The neutral point defect V_{N} (next to 3 Al, 2 Sc and 1 Y) in Al2Sc3YN6 (space group C2/m, #12) (36-atom host supercell, chemical potentials taken from the elemental phases) was studied in rev-vdW-DF2 (remark: doubtful: it includes the strain energy of another functional's geometry), where its defect formation enthalpy ΔH_f equals 3.63 eV.
La2Pd2Te (space group P4/mbm) was studied in DFT (PBEsol), where its lowest zone-centre optic mode frequency (negative when imaginary) equals 45.14 cm⁻¹.
Within HSE06 hybrid DFT, the neutral point defect Ge_{Al} in AlHf4Ge7 (space group C2, #5) (48 atoms/cell) is found to have a D(E) averaged from about 0.4 eV below to about 0.4 eV above E_F of 0.176 states/eV per atom.
Mn substituting for Fe (4-fold site) in UFe2P2 (space group P4/nmm) (12.5% Mn) was studied in AM05 (remark: doubtful: the average over energy may be far from the value at the Fermi level itself, and can even change the other way), where its D(E) averaged from about 0.4 eV below to about 0.4 eV above E_F equals 1.298 states/eV per atom.